Calculated properties

| compound | space group | case | method | Cr–S nearest-neighbour bond length for charge +1 [Å] | magnitude of the Cr displacement from its lattice site for defect charge +1 [Å] | Cr–S nearest-neighbour bond length for charge 0 [Å] | magnitude of the Cr displacement from its lattice site for defect charge 0 [Å] | Cr–S nearest-neighbour bond length for charge -1 [Å] | magnitude of the Cr displacement from its lattice site for defect charge -1 [Å] |
|---|---|---|---|---|---|---|---|---|---|
| Zn4SeS3 | P-43m | Cr on Zn's site, an ordered alloy | HSE06 | 2.30 | 0.14 | 2.37 | 0.11 | 2.42 | 0.22 |